First-principles data

Q: What does PBE+D3(BJ) give for a sheet of MnBi2Se2Te2 in R-3m (2 layers)?
A: The nearest-neighbor distance averaged over all atoms is 2.897 Å, the vertical height h between the lowest and highest atoms is 23.45 Å and the mean layer spacing is 13.14 Å.